DFT results

When an O atom (of a hydroxyl; neighbours Ga at 2.02 Å (which has 5 O), Zn at 2.02 Å (5 O), Ga at 2.08 Å (5 O); H at 0.970 Å; 0.97 Å from the defect) at interstitial H (charge +1; as a hydroxyl; nearest metals Ga at 2.4 Å, Ga at 2.7 Å, Zn at 2.7 Å, Ga at 2.8 Å and Ga at 3.2 Å) in non-crystalline InGaZnO4 is calculated with r2SCAN (remark: such values missed their lab check; a learned potential made the glass; includes a lasting rearrangement of the glass), the C_Q(¹⁷O) is -6.32 MHz and the quadrupole asymmetry parameter η is 0.10.